Computed values

| Formula | Space group | Method | Volume [Å^3/atom] |
|---|---|---|---|
| Cd3ZnSeS2Te | Cm, no. 8 | HSE06 | 27 |